Computed values

With HSE06, we obtain for Rb$_{2}$Ag$_{2}$Cu$_{2}$TiWS$_{8}$ [Pma2] a calculated energy gap of 0.00 eV.

With r²SCAN+rVV10, we obtain for Tb$_{6}$HgSe$_{4}$ [Cmcm] a formation enthalpy of -1.64 eV per atom.

Calculations on AgMg7Hg23BS32 [Cm] with HSEsol yield a calculated energy gap of 1.09 eV.

With r²SCAN+U+rVV10, we obtain for Ni$_{6}$V$_{2}$Mo$_{2}$O$_{17}$ [R32] a formation enthalpy of -1.69 eV per atom.

Calculations on LaTiSbO6 [P2/c] with r2SCAN yield a density of 5.48 g/cm^3, an E$_{compound}$ − E$_{competing}$ phases of -29 meV atom⁻¹ and a cohesive energy per atom of 5.99 eV per atom.

With r²SCAN+U+rVV10, we obtain for Bi$_{3}$CuO$_{5}$ [P2$_{1}$/m] a formation enthalpy of -1.15 eV per atom.

Calculations on KAlTe2 [R3] with r²SCAN+rVV10 yield a density of 3.27 g/cm^3, an E$_{compound}$ − E$_{competing}$ phases of 141 meV atom⁻¹ and a cohesive energy per atom of 3.23 eV per atom.

Calculations on Li$_{2}$Mg$_{22}$N$_{7}$F$_{25}$ [P4/mmm] with derived from HSE06, and from the study of self-trapping (r²SCAN+rVV10, with the carrier's self-interaction removed) yield a calculated band gap E$_{g}$ less the depth of the STH state of 1.68 eV.

With HSE06, we obtain for Sr$_{3}$(SO$_{4}$)F$_{4}$ [Pmma] a calculated minimum direct band gap of 7.43 eV, a density of 4.11 g/cm^3 and an E$_{compound}$ − E$_{competing}$ phases of 17 meV atom⁻¹.

With DD-RSH-CAM with spin-orbit coupling, we obtain for Na$_{2}$SeS [P-3m1] a calculated energy gap of 2.56 eV.

Calculations on Sr$_{3}$GdB$_{3}$N$_{6}$ [R-3m] with HSE06 yield a calculated energy gap of 3.29 eV.

Calculations on Zn$_{16}$PbSn$_{7}$Si$_{8}$P$_{32}$ [I-4] with r²SCANh yield a calculated energy gap of 1.72 eV.

Calculations on a (01-15) slab of ZrTa$_{2}$C$_{2}$ [R-3m] with learned potential, on a structure that it relaxed and DFT didn't yield an adsorption energy of CO predicted by a machine-learned interatomic potential on its own optimized structure, with no DFT optimization of -2.15 eV.

With r2SCAN, we obtain for CaHfN$_{2}$ [P6$_{3}$/mmc] a net spin moment of 0.00 μ_B/atom.

Calculations on BaAg$_{2}$SiTe$_{4}$ [I-42m] with r²SCAN+rVV10 yield a formation enthalpy of -0.61 eV per atom.

With r²SCAN+rVV10, we obtain for a (10-10) slab of La$_{3}$ZnGaSeS$_{6}$ [P6$_{3}$] (against: water) an ionisation energy I at the semilocal level of 5.42 eV and an EA (semi-local DFT) of 3.04 eV.

With r²SCAN+rVV10, we obtain for Sc2ZrN2 [R-3m] a density of 4.84 g/cm^3, an E$_{compound}$ − E$_{competing}$ phases of 67 meV atom⁻¹, a cohesive energy per atom of 6.54 eV per atom and an electronic density of states at the Fermi level N(E$_{F}$) of 0.23 per eV per atom.

Calculations on Y$_{6}$NiGa$_{3}$Ge$_{2}$ [P2$_{1}$/m] with r2SCAN yield a formation enthalpy of -0.79 eV per atom.

Calculations on YMo$_{3}$O$_{11}$ [P2$_{1}$] with r²SCAN+U (remark: the magnetic order is undecided) yield a net spin moment of 0.07 μ_B/atom.

Calculations on LuY$_{2}$AlO$_{6}$ [P2$_{1}$/c] with r2SCAN yield a shear modulus of 90 GPa and a Young's modulus of 234 GPa.

With r2SCAN, we obtain for a (011) slab of Al$_{6}$F$_{19}$ [P1] (remark: may be polar) a surface energy σ of 0.87 J m-2.

With r2SCAN, we obtain for RbKPdTeO5 [P-1] a density of 4.16 g/cm^3, an E$_{compound}$ − E$_{competing}$ phases of -13 meV atom⁻¹ and a cohesive energy per atom of 3.81 eV per atom.

With r2SCAN, we obtain for a (1-11) slab of Zr$_{2}$Fe$_{3}$Ni [P1] a surface energy σ of 2.36 J m-2.

With r2SCAN, we obtain for Bi3Ta4SbO16 [P2/c] a bulk modulus B$_{0}$ of 105 GPa.